Computed values

compound	space group	method	compression modulus [GPa]
InLi3SiTeSe4	No. 4	r2SCAN meta-GGA	29